| crystal | space group | case | method | remark | result | experimental value |
|---|---|---|---|---|---|---|
| ordered GaSe0.5S0.5 | C2/m | - | rev-vdW-DF2 | - | cell volume per atom 23.4 Å³/atom | - |
| SiC (carborundum) | P63/mmc | (11-20)-oriented surface, 8.6 Å thick layer | PBE | doubtful: it includes the strain energy of another functional's geometry | surface energy 2.60 J m⁻² | SiC (phase not stated): mean surface energy = 2.8 J/m² (ceramic) |
| ScZr2C3(001) slab | I4/mmm | 13.8 Å thick layer | LDA | - | workfunction 4.65 eV | - |
| CuAl2S4 | R3m | freestanding sheet, number of layers: 2 | PBE+D3(BJ) | - | ⟨dNN⟩ 2.258 Å; thickness excluding van der Waals radii 20.99 Å; average spacing between adjacent layers 11.89 Å | - |
| SnPbSi4Ge6 | P1 | - | PBEsol | - | alloy formation enthalpy from the Cm parent compounds SnSi2Ge3 and PbSi2Ge3 1.054 meV atom⁻¹ | - |
| ordered Mg0.5CdZn0.5SO | Amm2 | - | r²SCAN+rVV10 | - | electron effective mass m* 0.20 m_e | - |
| ordered In0.25Ga0.75As0.5Sb0.5 | P3m1 | neutral Sb_As (next to 3 Ga and 1 In), 32-atom simulation cell, +1.6% equibiaxial strain parallel to (0001) | PBE | - | computed E_gap (HOMO-LUMO) 0.058 eV | - |
| GeBi2Te4 | R3m | neutral V_Te (next to 3 Bi), pure-element reservoirs, 28-atom supercell | PET-OMat-S (machine-learned potential) | doubtful: it includes the strain energy of another functional's geometry | E_f 1.41 eV | - |